DFT results

1. grain boundary diffusion of N along the Σ5 (210)[001] symmetric tilt grain boundary in fcc Cu: r2SCAN meta-GGA (remark: this method missed its lab check) migration activation energy E_m of the N interstitial along [001] 0.46 eV, migration activation energy E_m of the N interstitial along [12̄0] 0.70 eV